Computed values

Task: estimate the r2SCAN meta-GGA result for AgAuP4 (Cmmm).
Answer: absorption of a small sphere in water (400 to 700 nm) 18 μm²/μm³ and absorption of a small sphere in water (700 to 1350 nm) 6.8 μm²/μm³